r²SCAN+rVV10 gives Fr2TeS2 [Cmc21, No. 36] a shortest Te–S distance of 2.42 Å and a shortest Fr–S distance of 3.55 Å. r2SCAN meta-GGA predicts that KEu(SO4)2·H2O [P21/c, No. 14] has a shortest H–O distance of 0.97 Å, a shortest S–O distance of 1.46 Å, a shortest Eu–O distance of 2.36 Å and a shortest K–O distance of 2.74 Å. r2SCAN meta-GGA gives Ga2CuTi6 [P-62m, No. 189] a shortest Ti–Cu distance of 2.50 Å and a shortest Ti–Ga distance of 2.71 Å. r²SCAN+rVV10 predicts that ThKBr5 [Cmcm, No. 63] has a shortest Th–Br distance of 2.84 Å and a shortest K–Br distance of 3.19 Å. r²SCAN+rVV10 predicts that Zn4(C2O4)(PO4)2·2H2O [P21/c, No. 14] has a shortest H–O distance of 0.98 Å, a shortest C–O distance of 1.25 Å, a shortest P–O distance of 1.54 Å and a shortest Zn–O distance of 1.94 Å. r2SCAN meta-GGA predicts that Mg5Pt6Zn [Immm] has a shortest Pt–Zn distance of 2.66 Å and a shortest Mg–Pt distance of 2.68 Å. r²SCAN+rVV10 predicts that TiSc3Li3Te8 [R-3m, No. 166] has a shortest Ti–Te distance of 2.83 Å, a shortest Sc–Te distance of 2.91 Å and a shortest Li–Te distance of 2.94 Å. r²SCAN+rVV10 predicts that LuAgTe2 [P-3m1] has a shortest Ag–Te distance of 3.01 Å and a shortest Lu–Te distance of 3.02 Å. r2SCAN meta-GGA gives VNiCuZn [P4mm] a shortest Ni–Zn distance of 2.51 Å, a shortest V–Ni distance of 2.54 Å and a shortest Cu–Zn distance of 2.58 Å. r2SCAN meta-GGA predicts that BiTlF4 [P21/m, No. 11] has a shortest Bi–F distance of 2.27 Å and a shortest Tl–F distance of 2.58 Å. r2SCAN meta-GGA gives ordered ScIn0.2Al0.8 [P4/mmm, No. 123] a shortest Sc–Al distance of 2.92 Å and a shortest Sc–In distance of 3.06 Å. r²SCAN+U predicts that ZnTiWP3O12 [R3c, No. 161] has a shortest P–O distance of 1.49 Å, a shortest Ti–O distance of 1.89 Å, a shortest W–O distance of 2.04 Å and a shortest Zn–O distance of 2.13 Å.